First-principles data

compound & space group & system & functional & remark & result \\
\hline
MoSTe & R3m, rhombohedral & (0001) in-plane biaxial strain of +1.2% & PBE+D3(BJ) & - & (0001) out-of-plane strain -0.711 % \\
ScMnCo & Imma, orthorhombic & sheared by +1.12% between the [010] and [001] axes & PET-OMat-S (machine-learned potential) & not the ground state & total energy per atom referenced to zero strain 0.367 meV/atom; shear stress τ 0.749 GPa \\